Calculated properties

| Formula | Space group | System | Method | Remark | E_surf [J m⁻²] |
|---|---|---|---|---|---|
| monoclinic HfO₂ | P2₁/c | (010) facet, 10.3 Å thick | rSCAN | doubtful: it includes the strain energy of another functional's geometry | 2.9 |
| WC-type TaN | - | (112̄0) facet, 10.2 Å thick | PBE | doubtful: it includes the strain energy of another functional's geometry | 3.3 |